## C4H11NO2S (Pmn2_1), under +1.12% shear between [100] and [001]
r²SCAN+D3(BJ) results
electron effective mass: 0.99 m_e

## Cu2AlGaSSe3 (P1)
DFT-HSE06 results
electron effective mass: 0.16 m_e

## Tl2MnFCl3 (Immm)
DFT-PBEsol results
remark: not the ground state
electron effective mass: 0.40 m_e

## LaSc3O6 (R-3)
DFT-PBEsol results
electron effective mass: 1.56 m_e

## SrCdS2O8 (R-3)
r²SCAN+rVV10 results
electron effective mass: 0.59 m_e

## Ba2AlNbO6 (barium aluminum niobate) (Fm-3m)
DFT-PBEsol results
remark: doubtful
electron effective mass: 0.96 m_e

## C5H9NO6S (P-1), +3% uniaxial strain along [001]
HSE06+D3 results
remark: doubtful
electron effective mass: 4.15 m_e

## InGa5AsSb5 (P3m1)
DFT-r2SCAN results
remark: doubtful: the gap is so narrow that the bands may be inverted
electron effective mass: 0.02 m_e